DFT results

Calculations on Mg on Si's site next to O on N's site in β-Si3N4 (P63/m) (charge 0, spin 1/2, on the N site with 3 Si at a mean 1.74 Å, about C1 symmetry, nucleus: N with 3 Si at 1.74 to 1.77 Å, 2.85 Å from the atom with the most spin) with r2SCAN on HSE06 geometries yield an e²Qq/h (¹⁴N) of -1.32 MHz and a net spin within the atom's Voronoi cell of 0.103 electrons.